First-principles data

1. YAlN₂ in P3m1: PBEsol low-frequency dielectric constant 12
2. ordered ZnS₀.₇₅Se₀.₂₅ in Pmm2: r2SCAN low-frequency dielectric constant 9
3. ordered RbMg₀.₅Cd₀.₅F₃ in Fm3̄m, +0.75% biaxial strain parallel to (001): r2SCAN low-frequency dielectric constant 7
4. ordered Mg₀.₂₅Zn₀.₇₅S₀.₅Se₀.₅ in R3m, +1% [0001] uniaxial strain, lateral dimensions fixed: PBEsol low-frequency dielectric constant 9